Computed values

orthorhombic TaIr2 [Cmmm, no. 65] by PBEsol => electronic density of states near the Fermi level (within about 0.4 eV) 0.501 states/eV per atom
tetragonal KCuC2 [P42/mmc, no. 131] by HSE06+BSE => median optical excitation energy 3.809 eV
MnP-type PdSi [Pnma, no. 62] by HSE06 => calculated bandgap energy 0.0 eV [measured: band gap = 0 eV (B31, a metal, no gap)]
Ga2Se2S [I41md] by HSE06 => cell volume per atom 28 Å^3/atom
rhombohedral ordered Cd0.75Mg0.25S [R3m, no. 160] by PBEsol => average electron effective mass 0.15 m0
trigonal U2CuAuSn2 [P-3m1, no. 164], 2 + 2 superlattice by MACE-MPA-0 (machine-learned potential) => bulk modulus 103 GPa
tetragonal SrAlBi2 [P4/mmm, no. 123] by PBEsol => cell volume per atom 28 Å^3/atom
hexagonal NaYbSe2 [P63/mmc, no. 194] by r²SCAN-L => harmonic mean of the directional hole effective masses 0.491 m0
Li4SiGeTe6 [Pmm2], 1 + 1 superlattice by HSE06 => calculated bandgap energy 0.7 eV
Zn4S2SeTe [P-4m2] by MS0 => cell volume per atom 22 Å^3/atom
rhombohedral Ti2ZnN [R-3m, no. 166] by r2SCAN => a-axis length 2.999 Å, c-axis lattice parameter 19.98 Å, crystallographic density D_x 5.608 g cm⁻³, mean nearest-neighbour (NN) spacing 2.253 Å, average nearest-neighbor distance around Ti (CN = 3) 2.075 Å
tetragonal MgAl2Se4 [P-42m, no. 111] by r2SCAN => enthalpy of formation -1.2 eV per atom
monoclinic ordered Ba0.5Sr0.5Cu3Si [P21/m, no. 11], 2 + 2 superlattice by SevenNet-0 (machine-learned potential) => bulk modulus 63 GPa
rhombohedral KNbO3 by PBEsol => average electron effective mass 0.67 m0
trigonal ordered PtTe0.5Se0.5S [P3m1, no. 156], 2 + 2 superlattice by HSE06+D3(BJ) => calculated bandgap energy 0.0 eV
orthorhombic BaSrCaMg [Pmm2, no. 25], 3 + 3 superlattice by OFR2 => electronic density of states near the Fermi level (within about 0.4 eV) 1.142 states/eV per atom
3R-MoS2 by HSE06+D3(BJ) => enthalpy of formation -1.1 eV per atom [measured: MoS2 (molybdenite, C7, P63/mmc): formation enthalpy = -276.1 kJ/mol, or -0.9539 eV/atom (298.15 K)]
monoclinic MnZnMo2O8 [P2, no. 3], 1 + 1 superlattice by HSE06 => calculated bandgap energy 1.9 eV
eta-AuSn4 [Ccce, no. 68] by vdW-DF-cx => electronic density of states near the Fermi level (within about 0.4 eV) 0.438 states/eV per atom
W2B [I4/mcm] by PBEsol => electronic density of states near the Fermi level (within about 0.4 eV) 0.542 states/eV per atom
GdLuO3 [P3m1], 1 + 1 superlattice by r2SCAN => net spin moment 1.4 μ_B/atom
MgTaPt2 [P4/mmm] by r2SCAN => enthalpy of formation -0.8 eV per atom
Cr2HfZrTa2C6 [Pmm2], 1 + 1 superlattice by PBEsol => enthalpy of formation -0.4 eV per atom
hexagonal ordered Ba0.5Sr0.5O [P-6m2, no. 187], 3 + 3 superlattice by r²SCAN+SOC => cell volume per atom 19 Å^3/atom